{"formula": "monoclinic caesium tetrachloromercurate (Cs₂HgCl₄)", "sg": "P2₁", "case": "under biaxial strain of -0.8% in the (010) plane", "xc": "DFT (PBEsol)", "E_strain [meV per atom]": 0.421, "average in-plane stress (tensile positive) [GPa]": -0.151}
{"formula": "FeCr2S2Se2", "sg": "C2/m", "xc": "DFT (PBE)", "heat of formation [eV/atom]": -0.5}